Q: What does HSEsol give for zinc-blende AlSb (biaxial ε_∥ = -2%, (111) plane)?
A: The calculated minimum direct band gap is 2.216 eV.
Measurements on AlSb (F-43m) find a smallest direct gap of 2.22 eV (single crystal, 300 K, p-type, electroreflectance).